Calculations on Re substituting for Ta in Hf3TaSe7Te (P3m1) (1 in 4) with rVV10 yield a substitution energy of 1.2 eV.
With PBE+D3, we obtain for a neutral N-site vacancy in sinoite (N$_2$OSi$_2$) (30-atom cell, from the pure elements) (remark: doubtful: it includes the strain energy of another functional's geometry) a formation energy of 5.6 eV.
With PBEsol, we obtain for a (100)-oriented surface of Ca$_2$MgPb$_2$Sr (Pmn2$_1$) (7.6 Å film) an electron affinity of 2.9 eV.
Calculations on the (110) surface of LaIrP (I41md) (7.3 Å film) with PBEsol yield a density of states within about 0.2 eV of the Fermi level of 0.500 states/eV per atom.
Calculations on AlInS3 (R3c) with revPBE (remark: doubtful: it includes the strain energy of another functional's geometry) yield an energy of mixing from Al2S3 and In2S3 in the R-3c structure of 33.20 meV/atom.
Calculations on β-tin Si (I4$_1$/amd) with rSCAN yield a density of states within about 0.4 eV of the Fermi level of 0.300 states/eV per atom.
Calculations on Al$_2$AsGaInP$_3$ (Ima2) with PBE yield a mean distance from In to its 4 nearest neighbours of 2.561 Å.
With PBEsol, we obtain for Al$_6$As$_3$P$_2$Sb (Cm) a formation energy of -0.4 eV per atom.
With PBE, we obtain for a (001)-cut slab of Fe$_2$NiO$_3$ (about 13 Å thick) a lattice constant a of 2.981 Å, a mean distance to the nearest neighbour of 2.084 Å and a height between the outermost atoms of 11.13 Å.
Calculations on GeHfO$_8$TiZr (Pm) with PBEsol yield a hole mass (harmonic mean over directions) of 2.867 m_e and an energy of mixing from ZrTi2GeO8 and ZrHf2GeO8 in the Pm structure of 7.016 meV/atom.
Calculations on the (11-20) surface of Co2PtNi2 (R3m) (3.9 Å film) with EAM (force field) yield a surface energy of 2.4 J/m².
Calculations on a (110)-oriented surface of Al$_4$W (I4/m) (9.3 Å film) with PBE yield a mean distance to the nearest neighbour of 2.691 Å, a distance between the film's outermost nuclei of 8.218 Å and a shortest distance between two atoms of 2.621 Å.
Calculations on a sheet of VSnS3Se (P21/m) (1 layer) with PBE+D3(BJ) yield a magnetic moment of 0.1 μB per atom.
Calculations on Mg3ZnCd2Te6 (Cm) with PBEsol yield a mean electronic relative permittivity of 7.149 and a long-wavelength refractive index (mean over directions) of 2.674.
Calculations on N replacing O in CaCu$_2$O$_2$ (I4$_1$/amd) (12.5% N) with PBE yield a calculated widest gap near the Fermi level of 1.245 eV and a calculated gap between filled and empty levels of 0.000 eV.
With PBE, we obtain for a substitutional Bi impurity (site 1 of 2) in Se (C2) (under +2% of biaxial strain in the (11-20) plane, 4.17% Bi) a calculated gap between filled and empty levels of 0.000 eV.